## Pb₅Ge₃O₁₁ (space group P3), Bi incorporated on the Pb sublattice (site 7 of 9), 1 in 15
r²SCAN+rVV10 results
substitutional energy: 1.8 eV

## MgCdS2 (space group P-4m2), Au substituting for Mg, 1 in 8
HSE06 results
substitutional energy: 4.4 eV

## NiAs-type SnCu, Al incorporated on the Sn sublattice, 1 in 16
SG4 results
substitutional energy: 0.2 eV

## Sr₂Pt₄Zn₃In (space group P4̄m2), Tl incorporated on the In sublattice, 1 in 4
r²SCAN+D3(BJ)-ATM results
substitutional energy: 0.9 eV

## monoclinic BaBiO3 (space group C2/m), Ag substituting for Bi (site 1 of 2), 1 in 6
HSE06 results
remark: doubtful: it includes the strain energy of another functional's geometry
substitutional energy: 3.1 eV

## TiAl7 (space group P2/m), Ta substituting for Ti, 1 in 4
r²SCAN+SOC results
substitutional energy: 0.4 eV

## V₃C₂Si (space group P6₃/mmc), As incorporated on the Si sublattice, 1 in 8
HSE06 results
remark: doubtful: it includes the strain energy of another functional's geometry
substitutional energy: 0.5 eV

## β-CuB₄O₇, Al incorporated on the B sublattice (site 2 of 2), 1 in 16
PBEsol results
substitutional energy: 0.1 eV

## ScTaRuFe (space group F-43m), W substituting for Ta, 1 in 8
PBEsol results
substitutional energy: 1.1 eV

## Hg4S3Se (space group P3m1), Te substituting for Se (site 2 of 2), 1 in 6
SevenNet-0 (machine-learned potential) results
substitutional energy: 0.2 eV

## In6Al2N5P3 (space group P1), Ge substituting for Al (next to 1 N), 1 in 4
BEEF-vdW results
remark: doubtful: it includes the strain energy of another functional's geometry
substitutional energy: 1.9 eV

## Nb₃CrFe₈ (space group Cm), Au incorporated on the Fe sublattice (site 1 of 4), 1 in 24
HSE06 results
remark: doubtful: the cell isn't fully relaxed
substitutional energy: -1.0 eV